Simulation summary

Task: estimate the RPBE result for Cu at the Σ13 (510)[001] symmetric tilt grain boundary in bcc Mo (1.32 solute atoms per nm²) (remark: the same calculation in r2SCAN missed its lab check).
Answer: E$_{seg}$ at the most stable site (reference: most stable site in bulk Mo, negative = bound) -0.78 eV